Task: estimate the r2SCAN+rVV10 shifted to the HSE06 gap result for C₁₈H₆Br₂N₂O₂ [P2₁/c].
Answer: refractive index at 589 nm (along b) 1.98, refractive index at 589 nm (at 43° from c) 2.19 and refractive index at 589 nm (at 19° from a) 2.59